[HSE] Ga7P2As3Sb2 [No. 1], beryllium-on-gallium substitution (BeGa) (site 7 of 7), substitution level 1/14 (remark: doubtful: it includes the strain energy of another functional's geometry): energy of substitution = 0.70 eV
[GGA-PBEsol] BaCu2GeSe4 [P3121], Hg substituting for Cu, 1 in 6: energy of substitution = 0.71 eV